Calculated properties

HgLiN (#216) | PET-OMAD-S (machine-learned potential) | energy of formation 0.3 eV/atom